According to r2SCAN with HSE06 band edges, interstitial Sr in SrGeO3 (P-1) (in the growth that favours it most) (remark: further charges may be stable) has a formation energy with the Fermi level at midgap of 2.02 eV.

According to r2SCAN with HSE06 band edges, Mg_Sc in Sc3InS6 (scandium indium sulfide) (R3, No. 146) (3a site, fractional coordinates 0, 0, 0, growth limit where the defect forms most readily) (remark: further charges may be stable) has a formation energy with the Fermi level at midgap of 0.24 eV.

According to r2SCAN with HSE06 band edges, O on S's site in ternary skutterudite Ge3Ir2S3 (R-3) (site 18f at 0.03 0.19 0.83, in the growth that favours it most) has a formation energy with the Fermi level at midgap of 1.40 eV.

According to r2SCAN+rVV10 with HSE06 band edges, Sn_Bi in Bi2WO4(TeO3)2 (C2/c, No. 15) (at the chemical potential limit most favorable to the defect) has a formation energy with the Fermi level at midgap of 1.72 eV.

According to r2SCAN with HSE06 band edges, Pm on Ga's site in GaAl2As3 (Cc) (in the growth that favours it most) has a formation energy with the Fermi level at midgap of 2.56 eV.

According to r2SCAN with HSE06 band edges, interstitial Li in LaHPo (P-6m2) (in the growth that favours it most) has a formation energy with the Fermi level at midgap of -0.65 eV.

According to r2SCAN with HSE06 band edges, O vacancy in BaSr2(AsO4)2 (R-3m) (site 18h at 0.16 0.84 0.56, in the growth that favours it most) (remark: further charges may be stable; The perfect crystal gains by a distortion that a defect or a carrier set off in another calculation, so it is probably unstable at 0 K, and these numbers are for the undistorted form) has a formation energy with the Fermi level at midgap of 0.07 eV.

According to r2SCAN with HSE06 band edges, Fe_Zn in wurtzite zinc sulphide (at the chemical potential limit most favorable to the defect) has a formation energy with the Fermi level at midgap of 0.28 eV.